Compound, Space group, System, Functional, Remark, "Relative formation energy of N (most stable site = 0) under extreme Hf-rich conditions, at which a native defect forms at no energy cost [eV]", "Relative formation energy of N (most stable site = 0) under extreme Si-rich conditions, at which a native defect forms at no energy cost [eV]", "Formation energy above that of the most favorable N site, for chemical potentials at the middle of their allowed range [eV]"
hafnium disilicide, Cmcm, "Nᵢ–V_{Si} center, Si vacancy at Wyckoff 4c, nearest Si neighbor at 2.39 Å", DFT-PBEsol, not checked against measurements, 0.00, 1.71, 0.00